Calculations on orthorhombic AlCaSi2 (Pnma, orthorhombic) with DFT (r2SCAN) yield an Al 3p orbital occupancy per atom of 2.1, an occupied Al 3p band center relative to the Fermi level of -4.95 eV, a Si 3p orbital occupancy per atom of 3.2 and an occupied Si 3p band center relative to the Fermi level of -3.97 eV. With DFT (r2SCAN), we obtain for tetragonal Pd2VNb (P4/mmm, tetragonal) a Nb 4d orbital occupancy per atom of 4.3, an occupied Nb 4d band center relative to the Fermi level of -2.38 eV, a V 3d orbital occupancy per atom of 3.8, an occupied V 3d band center relative to the Fermi level of -1.46 eV, a Pd 4d orbital occupancy per atom of 9.1 and an occupied Pd 4d band center relative to the Fermi level of -3.83 eV.